{"formula": "TiSi2", "sg": "Fddd", "case": "Ru randomly substituted for Ti, 2.9 defects per 100 lattice sites, i.e. 9% of the Ti sublattice", "xc": "PBEsol", "root-mean-square displacement of atoms from their ideal lattice positions [Å]": 0.03, "greatest principal strain in any simulation cell with respect to the perfect crystal of equal volume, uncertain by ≤2 points [%]": 0.3}
{"formula": "CoSi2", "sg": "Fm-3m", "case": "F randomly substituted for Co, 12.1 defects per 100 lattice sites, i.e. 36% of the Co sublattice", "xc": "PBEsol", "remark": "the lattice partly rebuilt itself on relaxing; a cell changed shape, which a film might not allow", "root-mean-square displacement of atoms from their ideal lattice positions [Å]": 0.57, "greatest principal strain in any simulation cell with respect to the perfect crystal of equal volume, uncertain by ≤2 points [%]": 3.4}
{"formula": "Ta", "sg": "Im-3m", "case": "randomly placed Zr atoms on Ta sites, 3.0 per 100 lattice sites", "xc": "PBEsol", "root-mean-square displacement of atoms from their ideal lattice positions [Å]": 0.03, "greatest principal strain in any simulation cell with respect to the perfect crystal of equal volume, uncertain by ≤2 points [%]": 0.4}
{"formula": "Cu", "sg": "Fm-3m", "case": "randomly placed F atoms on Cu sites, 5.8 per 100 lattice sites", "xc": "PBEsol", "remark": "many defects may have changed form on relaxing", "root-mean-square displacement of atoms from their ideal lattice positions [Å]": 0.15, "greatest principal strain in any simulation cell with respect to the perfect crystal of equal volume, uncertain by ≤2 points [%]": 1.1}